[r2SCAN+rVV10] clean Mo(110), surface Mo atom (bonded to 10 Mo, and to N of the adsorbate; 0.2 Å above the adsorbate-free surface's top heavy atom; one of 3 alike) beside intact adsorbed HfCp(NMe2)3, surface coverage 0.89 nm⁻²: minimum Mo–Mo bond length = 2.65 Å, length of the longest molybdenum–molybdenum bond = 3.23 Å, d(Mo–N_ads) = 2.29 Å
[transition-state theory on CCSD(T)//PBE0-D3(BJ)] gas-phase reaction TeH(OtBu) → TeH(OH) + Me2C=CH2 (remark: not checked against measurements): log10 k∞ (s⁻¹) at 200 °C = -11.4, log10 k∞ (s⁻¹) at 300 °C = -7.0, log10 k∞ (s⁻¹) at 400 °C = -3.8
[ωB97M-V//ωB97X-D3(BJ)] gas-phase dissociative ionization e⁻ + InHMeCl → InHCl + CH3⁺ + 2 e⁻ (remark: not checked against measurements): 0 K thermochemical threshold energy = 12.46 eV
[r2SCAN] amorphous In-Ga-Zn oxide (In:Ga:Zn = 5:1:3), 10 O atoms (those within 4 Å of the defect) at interstitial H (charge -1; as H on metal; nearest metals Zn at 1.7 Å, In at 1.7 Å, Zn at 2.5 Å, In at 3.1 Å and In at 3.3 Å) (remark: not checked against measurements; a learned potential made the glass; usually not the lowest form at this charge; without the cell's charged background, about 0.2 eV higher per unit of positive charge): average initial-state O 1s BE shift vs. the same atoms in the defect-free cell = -0.27 eV
[transition-state theory on r2SCAN+rVV10 with RPBE's prefactor] single Ru adatom on the Co(0001) surface whose outermost layer is one-quarter W (remark: not checked against measurements; functionals disagree on its spin; the added element's arrangement is assumed): hopping rate per path in the easiest direction at 25 °C = 1.9e+10 s⁻¹, hopping rate per path in the easiest direction at 100 °C = 5.2e+10 s⁻¹
[ωB97M-V//ωB97X-D3(BJ)] product complex of the gas-phase ligand exchange MoH2Cp2 + BCl3 → MoHCp2Cl + BHCl2, multiplicity: singlet (remark: not checked against measurements): ΔH(298 K) relative to separated reactants = -49.1 kJ/mol
[transition-state theory with Eckart tunneling on ωB97M-V//ωB97X-D3(BJ)] gas-phase abstraction Ni(acac)2 + OH → Ni(CH3C(O)CHC(CH2)O)(acac) + H2O, acac: acetylacetonate (remark: not checked against measurements; a ground state's spin is unsure): log10 P_rxn (per collision, T = 100 °C, high-pressure limit) = -4.2, log10 P_rxn (per collision, T = 200 °C, high-pressure limit) = -4.3, log10 P_rxn (per collision, T = 300 °C, high-pressure limit) = -4.3, log10 P_rxn (per collision, T = 400 °C, high-pressure limit) = -4.3
[rev-vdW-DF2] reaction Al(N(CH3)2)(EtCp)* → Al(EtCp)* + N(CH3)2* on Al/Co-terminated CoAl(110) (remark: this method missed its lab check): barrier height from the adsorbed reactant to the transition state = 0.92 eV